Simulation summary

formula; space group; system; functional; remark; ΔE_sub [eV]
Hf2Ni12P7; P-6, #174; Ta-for-Hf substitution (15-fold site), 1 in every 4 substituted; DFT-r2SCAN; -; 1.57
ZnIn2SnAs4; I-42m; Ga substituting for Zn, 1 in 4; DFT-r2SCAN; doubtful; 0.47
Ir3O8Sr2; C2/m, #12; N-for-O substitution (site 3 of 3), 1 in every 16 substituted; MACE-MPA-0 (machine-learned potential); -; 3.12
CdGe2O5; P-1, #2; Cu-for-Cd substitution, 1 in every 4 substituted; DFT-HSE06; doubtful: it includes the strain energy of another functional's geometry; 1.45
WP2; Cmc21; Sn substituting for P (4-fold site), 1 in 24; SevenNet-l3i5 (machine-learned potential); -; 1.59
A15 Mo3Sn; Pm-3n; Pb substituting for Sn, 1 in 8; DFT-HSE06; -; 1.51
Cd6S5Se; Pmmm, #47; As-for-S substitution (site 3 of 3), 1 in every 20 substituted; SG4; doubtful: it includes the strain energy of another functional's geometry; 1.98
monoclinic magnesium tungstate; -; As-for-O substitution (next to 1 W), 1 in every 16 substituted; MS0; doubtful: it includes the strain energy of another functional's geometry; 7.44
Sc2Ir; Fd-3m; Co substituting for Ir, 1 in 8; SevenNet-l3i5 (machine-learned potential); -; 1.37
C2N2NbZr3; P-6m2, #187; Sb-for-Nb substitution, 1 in every 4 substituted; PET-OMAD-S (machine-learned potential); -; 6.63
β′-MoO3; P21/c; Lu substituting for Mo (site 1 of 2), 1 in 8; DFT-r2SCAN; -; 2.50
Li3VOF5; P1; Fe substituting for V, 1 in 4; DFT-HSE06; doubtful: the cell isn't fully relaxed; 4.92
S8SnTaW2; -; P-for-S substitution (next to 3 W) in a sheet, 1 in every 32 substituted; DFT-PBEsol; -; 1.61
AuPd7; Fm-3m, #225; Co-for-Pd substitution (next to 2 Au and 10 Pd), 1 in every 28 substituted; r2SCAN+rVV10; doubtful; -0.38
Nb4ZnAlC2; P-6m2; Ta substituting for Nb (site 1 of 2), 1 in 16; r2SCAN+SOC; -; 0.01
Au4Ti; C2/m, #12; Li-for-Ti substitution, 1 in every 6 substituted; DFT-r2SCAN; -; -0.34
Ca2CuPd2; C2/m, #12; Ni-for-Pd substitution, 1 in every 12 substituted; DFT-HSE06; -; 1.46
Y3Sc3In2N8; P2/m; C substituting for N (next to 1 In, 2 Sc and 3 Y), 1 in 16; DFT-HSE06; -; 4.16
In5Ga3Sb8; P1; Sn substituting for Ga (site 3 of 3), 1 in 6; DFT-r2SCAN; doubtful; 0.77
Ga2SeS; -; Bi substituting for Se in a sheet, 1 in 8; PET-OMat-S (machine-learned potential); -; 2.09
AlFe2Mn; Fm-3m, #225; Zn-for-Mn substitution, 1 in every 8 substituted; DFT-r2SCAN; "not the ground state; doubtful: two programs disagree under PBEsol"; -0.16
AgCNO; R-3, #148; Fe-for-Ag substitution, 1 in every 6 substituted; DFT-r2SCAN; -; 0.31
O6Ti2V; C222, #21; Pd-for-vanadium substitution, 1 in every 4 substituted; DFT-r2SCAN; -; 5.47
Al4HfZr; F-43m, #216; W-for-Zr substitution, 1 in every 4 substituted; LAK; doubtful: it includes the strain energy of another functional's geometry; 2.31
B2 ruthenium aluminide; -; Mo-for-Al substitution, 1 in every 16 substituted; vdW-DF3-opt1; -; 0.55
Al2As6BGa3; P3m1, #156; Ge-for-Al substitution (site 1 of 2), 1 in every 6 substituted; PET-OMat-S (machine-learned potential); -; 1.34
Hf8Si; I4/mmm, #139; vanadium-for-Hf substitution (next to 10 Hf and 2 Si), 1 in every 24 substituted; DFT-PBEsol; -; 0.70
Ca5HSn3; Fmmm, #69; Cd-for-Ca substitution (4-fold site), 1 in every 20 substituted; DFT-r2SCAN; -; 0.86
AgLaYZn; F-43m, #216; Au-for-Ag substitution, 1 in every 8 substituted; DFT-HSE06; -; -1.07
stannite Cu2SiTe4Zn; -; Sn-for-Si substitution, 1 in every 4 substituted; PET-OMat-S (machine-learned potential); -; -0.27
alpha-quartz germanium dioxide; P3_121, #152; Te-for-Ge substitution, 1 in every 9 substituted; DFT-HSE06; doubtful: two programs disagree under PBEsol; 3.16
AgO4SrV; P2_1/m, #11; Pb-for-Ag substitution, 1 in every 4 substituted; MS1; doubtful: it includes the strain energy of another functional's geometry; -0.29